transition-state theory on r2SCAN+rVV10 gives the reaction O-H* + Hf(NMe2)4 → O-Hf(NMe2)3* + HNMe2 (Hf(NMe2)4 = tetrakis(dimethylamido)hafnium) at a full inhibitor layer of dichlorodimethylsilane (bound by SiMe2Cl2 + H* → SiC2H6Cl* + HCl; 3.3 per nm²), less one molecule per cell, on a-HfO2 slab with 6.7 surface OH per nm² (10 Pa gas pressure, 1.19 nm² cell) (remark: not checked against measurements; one patch of a glass that a learned potential made; the top may be a constrained point on the way into the layer; with estimated vibrations) a log10 of the net rate per site in s⁻¹ at 150 °C, ignoring competing reactions of -2.5, a log10 of the net rate per site in s⁻¹ at 250 °C, ignoring competing reactions of -3.2 and a log10 of the net rate per site in s⁻¹ at 350 °C, ignoring competing reactions of -3.8.